With HSE06 hybrid DFT, we obtain for a vacancy on the Hf sublattice paired with a W-for-Hf substitution in baddeleyite-type hafnia (charge -1, spin 1/2, about C1 symmetry, nucleus: Hf with 7 O at 2.04 to 2.26 Å, 4.28 Å from the atom with the most spin) (remark: this charge is never the stable one; the isotropic part lacks core polarization) a ¹⁷⁷Hf principal hyperfine coupling constant (smallest in magnitude) of 1.33 MHz, a ¹⁷⁷Hf A-tensor eigenvalue of intermediate magnitude of 1.38 MHz and a hafnium-177 hyperfine interaction tensor eigenvalue farthest from zero of 2.48 MHz.
With HSE06 hybrid DFT, we obtain for a Co-for-Hf substitution in ordered Hf₀.₅Zr₀.₅O₂ (space group Pc, monoclinic) (polar orthorhombic phase, Hf and Zr in alternate (001) planes, charge 0, spin 5/2, about C1 symmetry, nucleus: Hf with 7 O at 2.01 to 2.35 Å, 3.97 Å from the atom with the most spin) (remark: hardly checked against measurements for such a metal; a lower, rearranged state exists; the isotropic part lacks core polarization) a ¹⁷⁷Hf principal hyperfine coupling constant (smallest in magnitude) of -2.21 MHz, a ¹⁷⁷Hf A-tensor eigenvalue of intermediate magnitude of -2.27 MHz and a hafnium-177 hyperfine interaction tensor eigenvalue farthest from zero of -2.37 MHz.